Simulation summary

| Compound | System | Theory | Remark | Binding energy (positive if bound) relative to 4 separate atoms of interstitial H 6.8 Å into the 4H-SiC (Fermi level at mid-gap of 4H-SiC) [eV] |
|---|---|---|---|---|
| a Si vacancy with added 4 H near the interface of nitrided SiO2 on 4H-SiC(11-20) | 2.2 Å into the 4H-SiC from interface 1 | HSE06 | one site in one model; the defect moves or rebonds away from this site; includes a wider rearrangement of the stack; not checked against measurements | 15.35 |